Calculated properties

Q: What does RPBE ΔSCF on r²SCAN+rVV10 geometries give for a surface Ir atom (bonded to 9 Ir, and to Cl of the adsorbate; 1.2 Å below the adsorbate-free surface's top heavy atom) beside intact adsorbed AlMeCl2 on Ir(111) with a quarter monolayer of O adsorbed at fcc hollows in a (2×2) pattern (adsorbed at an areal density of 0.98/nm²) (remark: its lab check passed, but had no case like this; at best metastable, as a reacted form is lower)?
A: The Ir 4f7/2 binding energy (referenced to the Fermi level, calibrated to one measured line) is 60.45 eV and the ΔBE(Ir 4f7/2) vs. the substrate peak is -0.36 eV.